B1 potassium fluoride by SCAN (remark: doubtful) → hole mass (harmonic mean over directions) 2.835 m_e
aluminum phosphate (No. 82), -2.25% biaxial strain parallel to (001), zero out-of-plane strain by GLLB-SC (remark: doubtful) → hole mass (harmonic mean over directions) 6.070 m_e
InFeO₃ (No. 167), fixed InAlO₃ cell by r2SCAN meta-GGA → theoretical band gap 0.00 eV
InBNP (No. 156) by r2SCAN meta-GGA (remark: without LO-TO splitting) → highest zone-center phonon frequency 913 cm⁻¹